Calculated properties

rhombohedral Ni<sub>3</sub>Se<sub>2</sub>, (10-10) slab, 6.9 Å thick film; MS1; density of states within about 0.2 eV of the Fermi energy 0.695 states/eV per atom
Pd<sub>8</sub>SbP<sub>2</sub> (C2/m, no. 12), (100) slab, 3.5 Å thick film; HSEsol; calculated band gap E<sub>g</sub> 0.00 eV